amorphous InGaZnO4, Ga atom (bonded to 4 O; 2.24 Å from the defect) at an O vacancy holding one H (charge +1; as H on metal; the missing O was bonded to 2 Ga and 1 Zn; nearest metals Zn at 2.2 Å, Ga at 2.2 Å, Ga at 2.4 Å, Zn at 2.8 Å and Ga at 3.2 Å) / r2SCAN (remark: not checked against measurements; a learned potential made the glass; without the cell's charged background, about 0.2 eV higher per unit of positive charge; with the core hole its sign may differ) / Ga 1s BE shift (initial state only) vs. mean Ga BE of the defect-free film: 0.41 eV / initial-state gallium 1s core-electron binding energy minus that of the same atom without the defect: 0.52 eV
amorphous In-Ga-Zn oxide (In:Ga:Zn = 1:2:1), Ga atom (bonded to 5 O; 3.87 Å from the defect) at an O vacancy holding one H (charge +1; as H on metal; the missing O was bonded to 1 In and 2 Ga; nearest metals Ga at 1.9 Å, In at 2.0 Å, Ga at 2.9 Å, In at 3.1 Å and Zn at 3.3 Å) / r2SCAN (remark: not checked against measurements; a learned potential made the glass; includes a lasting rearrangement of the glass; without the cell's charged background, about 0.2 eV higher per unit of positive charge; with the core hole its sign may differ) / Ga 1s BE shift (initial state only) vs. mean Ga BE of the defect-free film: 0.10 eV / initial-state gallium 1s core-electron binding energy minus that of the same atom without the defect: 0.02 eV
amorphous In-Ga-Zn oxide (In:Ga:Zn = 1:3:6), Ga atom (bonded to 4 O; 2.64 Å from the defect) at interstitial H (charge -1; as H on metal; nearest metals Ga at 1.7 Å, Zn at 1.8 Å, Ga at 2.2 Å, Ga at 2.6 Å and In at 3.5 Å) / r2SCAN (remark: not checked against measurements; a learned potential made the glass; usually not the lowest form at this charge; without the cell's charged background, about 0.2 eV higher per unit of positive charge; with the core hole its sign may differ) / Ga 1s BE shift (initial state only) vs. mean Ga BE of the defect-free film: -0.38 eV / initial-state gallium 1s core-electron binding energy minus that of the same atom without the defect: -0.29 eV
a-InGaO (In:Ga = 1:2), Ga atom (bonded to 6 O; 3.93 Å from the defect) at interstitial H (charge -1; as a hydroxyl; nearest metals Ga at 2.5 Å, In at 2.6 Å, Ga at 2.6 Å, In at 2.8 Å and Ga at 2.9 Å) / r2SCAN (remark: not checked against measurements; a learned potential made the glass; metals trap two of the electrons, and in HSE06 such forms are almost never as stable as charge +1; includes a lasting rearrangement of the glass; without the cell's charged background, about 0.2 eV higher per unit of positive charge; with the core hole its sign may differ) / Ga 1s BE shift (initial state only) vs. mean Ga BE of the defect-free film: -0.60 eV / initial-state gallium 1s core-electron binding energy minus that of the same atom without the defect: -0.03 eV
a-InGaZnO (In:Ga:Zn = 1:3:2), Ga atom (bonded to 4 O; 3.31 Å from the defect) at an O vacancy holding one H (charge -1; as H on metal; the missing O was bonded to 2 In and 1 Ga; nearest metals In at 1.4 Å, In at 1.8 Å, Ga at 2.3 Å, Zn at 3.4 Å and Zn at 3.4 Å) / r2SCAN (remark: not checked against measurements; a learned potential made the glass; metals trap two of the electrons, and in HSE06 such forms are almost never as stable as charge +1; without the cell's charged background, about 0.2 eV higher per unit of positive charge; with the core hole its sign may differ) / Ga 1s BE shift (initial state only) vs. mean Ga BE of the defect-free film: 0.08 eV / initial-state gallium 1s core-electron binding energy minus that of the same atom without the defect: 0.07 eV
a-InGaZnO (In:Ga:Zn = 1:1:4), Ga atom (bonded to 4 O; 2.31 Å from the defect) at an O vacancy (charge +2; the missing O was bonded to 1 Ga and 3 Zn; nearest metals Zn at 1.8 Å, Zn at 2.3 Å, Zn at 2.3 Å, Ga at 2.3 Å and Ga at 3.2 Å) / r2SCAN (remark: not checked against measurements; a learned potential made the glass; includes a lasting rearrangement of the glass; without the cell's charged background, about 0.2 eV higher per unit of positive charge; with the core hole its sign may differ) / Ga 1s BE shift (initial state only) vs. mean Ga BE of the defect-free film: 0.20 eV / initial-state gallium 1s core-electron binding energy minus that of the same atom without the defect: -0.15 eV
Ga2O3 in the amorphous state, Ga atom (bonded to 5 O; 3.44 Å from the defect) at an O vacancy holding two H (charge 0; as two H on metals; the missing O was bonded to 3 Ga; nearest metals Ga at 1.8 Å, Ga at 1.8 Å, Ga at 2.5 Å, Ga at 3.1 Å and Ga at 3.5 Å) / r2SCAN (remark: not checked against measurements; a learned potential made the glass; with the core hole its sign may differ) / Ga 1s BE shift (initial state only) vs. mean Ga BE of the defect-free film: -0.17 eV / initial-state gallium 1s core-electron binding energy minus that of the same atom without the defect: 0.07 eV
amorphous In-Ga-Zn oxide (In:Ga:Zn = 4:2:3), Ga atom (neighbours O at 1.81, 1.83 and 1.85 Å; H at 1.64 Å; nearest metal Ga at 2.99 Å; 1.63 Å from the defect) at an O vacancy holding one H (charge +1; as H on metal; the missing O was bonded to 2 In and 1 Ga; nearest metals Ga at 1.6 Å, In at 2.1 Å, In at 2.9 Å, In at 3.1 Å and Ga at 3.2 Å) / r2SCAN (remark: not checked against measurements; a learned potential made the glass; without the cell's charged background, about 0.2 eV higher per unit of positive charge; with the core hole its sign may differ) / Ga 1s BE shift (initial state only) vs. mean Ga BE of the defect-free film: 0.36 eV / initial-state gallium 1s core-electron binding energy minus that of the same atom without the defect: 0.36 eV